Calculated properties

[r²SCAN-D4/SMD//B3LYP-D4] Si–O scission by 2 HF(aq) in the Si(OSiH₃)₃-OSiH₃ cluster representing SiO₂, explicit solvation by 3 extra waters, 1 molar etchant in preassociated form, associative channel (remark: this method missed its lab check): Gibbs energy of activation at 25 °C taken as the largest increase from the reactants or any preceding minimum = 62.0 kJ/mol, log10(k_Eyring/s⁻¹) per bond at 25 °C with 1 mol/L pre-associated etchant = 1.9